Computed values

formula	system	method	remark	result
gaseous SnMe(OMe)3	name: trimethoxo(methyl)tin	B2GP-PLYP-D3(BJ)//ωB97X-D3(BJ)	not checked against measurements	vertical ionization potential 9.96 eV; adiabatic ionization energy (AIE) 9.01 eV; adiabatic electron affinity (AEA) 0.54 eV; anion vertical detachment energy 2.14 eV
gaseous GeH3(NCO)	name: (isocyanato)germane	B2GP-PLYP-D3(BJ)//ωB97X-D3(BJ)	not checked against measurements	vertical ionization potential 10.90 eV; adiabatic ionization energy (AIE) 10.50 eV; adiabatic electron affinity (AEA) -0.07 eV; anion vertical detachment energy 2.14 eV
gaseous SiOI	name: iodooxosilicon	B2GP-PLYP-D3(BJ)//ωB97X-D3(BJ)	not checked against measurements	vertical ionization potential 9.34 eV; EA_v 2.63 eV; adiabatic electron affinity (AEA) 3.26 eV; anion vertical detachment energy 3.53 eV
gaseous CHF2Cl	name: chlorodifluoromethane	PBE0-D3(BJ)//ωB97X-D3(BJ)	-	vertical ionization potential 12.39 eV; adiabatic ionization energy (AIE) 11.84 eV